With mBJ, we obtain for beta-Zn2V2O7 in C2/m a median optical excitation energy of 5.949 eV. With HSE06 hybrid DFT, we obtain for M'-YTaO4 in P2/c a median optical excitation energy of 10.82 eV. Calculations on YBi2ScO6 in #1 with r2SCAN meta-GGA yield a median optical excitation energy of 6.750 eV and a mixing enthalpy with respect to R-3 Y3ScO6 and R-3 Bi3ScO6 of 13.70 meV atom⁻¹. Calculations on In2Ga2TeS5 in #8 with HSE06+D3(BJ) yield a median optical excitation energy of 6.079 eV. With r2SCAN meta-GGA, we obtain for beryllium sulfide in #136 a median optical excitation energy of 7.941 eV. With MS1, we obtain for Mg2TeSO8 in P-4m2 a median optical excitation energy of 10.96 eV and a mixing enthalpy with respect to F-43m MgSO4 and F-43m MgTeO4 of 16.11 meV atom⁻¹. With HSE06 hybrid DFT, we obtain for BaLuCuS3 in #63 a median optical excitation energy of 6.623 eV. Calculations on RbCsAu4AsP in #22 with revPBE0 yield a median optical excitation energy of 3.985 eV. Calculations on ScGa3Al2N6 in P2 with r2SCAN meta-GGA yield a median optical excitation energy of 7.481 eV. With DFT (PBEsol), we obtain for zirconium titanate in #26 a median optical excitation energy of 6.674 eV. Calculations on MgZn3Hf4N8 in #5 with r2SCAN meta-GGA yield a median optical excitation energy of 6.573 eV and a mixing enthalpy with respect to I-42d ZnHfN2 and I-42d MgHfN2 of 0.559 meV atom⁻¹. With TASK, we obtain for HfTiZr2S8 in #5 a median optical excitation energy of 4.736 eV. Calculations on ZrTiSi2O8 in #119 with HSEsol yield a median optical excitation energy of 9.732 eV. With HLE17, we obtain for CoAsS in P213 a median optical excitation energy of 2.545 eV. With M11, we obtain for Cs2LiAgBr2Cl2 in #25 a median optical excitation energy of 15.92 eV. Calculations on Na2TlNbO4 in I-42m with r2SCAN meta-GGA yield a median optical excitation energy of 7.436 eV. With HSE06+D3, we obtain for MgSbSe3 in #148 a median optical excitation energy of 5.343 eV. With PBEsol0, we obtain for Zr2TiPtS8 in #10 a median optical excitation energy of 4.926 eV. Calculations on Ba2GeAs2 in #14 with HSEsol yield a median optical excitation energy of 3.617 eV. Calculations on CdHgZn3Se5 in Cm with r2SCAN meta-GGA yield a median optical excitation energy of 5.415 eV. With r2SCAN meta-GGA, we obtain for ScVO4 in Cmcm a median optical excitation energy of 6.859 eV. With DFT (PBEsol), we obtain for antimony oxysulfide in #36 a median optical excitation energy of 3.059 eV. With HSE06 hybrid DFT, we obtain for lutetium tantalate in #88 a median optical excitation energy of 10.86 eV. Calculations on CuAgHgSiSe2Te2 in Aem2 with r2SCAN meta-GGA yield a median optical excitation energy of 3.598 eV.